Simulation summary

| formula | symmetry | theory | volume [Å³/atom] |
|---|---|---|---|
| ZnFeRhO4 | Imma | r2SCAN+U | 10.9 |
| Pd4Cu5 | Immm | r2SCAN meta-GGA | 13.1 |